Calculated properties

When neutral Ni on the Sb site in Ni9SiSb2 [P4/mmm] (48-atom cell, from the pure elements) is calculated with SevenNet-0 (machine-learned potential), the defect formation enthalpy ΔH_f is 0.99 eV.

We ran LDA on neutral Ge on the Ga site (5-fold site) in Ba2Zn4Ga3Ge [C222] (30-atom cell, from the pure elements) (remark: doubtful: it includes the strain energy of another functional's geometry) and found that its defect formation enthalpy ΔH_f is -0.35 eV.

When a neutral vacancy on the Ga sublattice (next to 2 N) in Ga4Al4N5As3 [Cm] (32-atom cell, from the pure elements) is calculated with r2SCAN+SOC, the defect formation enthalpy ΔH_f is 0.91 eV.

When a neutral vacancy on the O sublattice (next to 1 Hf, 1 Si and 1 Ti) in ordered Hf0.5Ti0.5SiO4 [Immm] (48-atom cell, from the pure elements) is calculated with PBEsol (remark: doubtful), the defect formation enthalpy ΔH_f is 5.60 eV.

We ran r2SCAN+SOC on neutral Ti on the Nb site in TiNbMo6 [Amm2] (32-atom cell, from the pure elements) (remark: doubtful: it includes the strain energy of another functional's geometry) and found that its defect formation enthalpy ΔH_f is -0.02 eV.

We ran PBEsol on a neutral vacancy on the Ga sublattice (site 1 of 4) in ordered Ga0.7Al0.3 [P-1] (30-atom cell, Ga-rich) and found that its defect formation enthalpy ΔH_f is 0.22 eV.

When a neutral native Zr interstitial in Y2ZrP3 [I4/mmm] (30-atom cell, from the pure elements) is calculated with LDA (remark: doubtful: it includes the strain energy of another functional's geometry), the defect formation enthalpy ΔH_f is 2.24 eV.

When a neutral vacancy on the Y sublattice (site 2 of 3) in Y5HfN6 [C2/m] (36-atom cell, from the pure elements) is calculated with MACE-MPA-0 (machine-learned potential), the defect formation enthalpy ΔH_f is 4.78 eV.

When a neutral vacancy on the S sublattice (next to 3 Mn) in Mn2SnS6 [C2/m] (27-atom cell, from the pure elements) is calculated with BEEF-vdW (remark: doubtful: it includes the strain energy of another functional's geometry), the defect formation enthalpy ΔH_f is 1.17 eV.

When a neutral Cu vacancy in LiCu3TiTe4 [P-43m] (36-atom cell, from the pure elements) is calculated with LDA (remark: doubtful: it includes the strain energy of another functional's geometry), the defect formation enthalpy ΔH_f is 0.56 eV.

When a neutral vacancy on the Ga sublattice (site 3 of 4) in ordered In0.5Ga0.5S0.25Se0.75 [P1] (32-atom cell, from the pure elements) is calculated with MACE-MPA-0+D3(BJ) (machine-learned potential), the defect formation enthalpy ΔH_f is 2.08 eV.

We ran HSE06 on a neutral native Se interstitial in ordered ZnS0.4Se0.2Te0.4 [I-4m2] (30-atom cell, from the pure elements) and found that its defect formation enthalpy ΔH_f is 1.62 eV.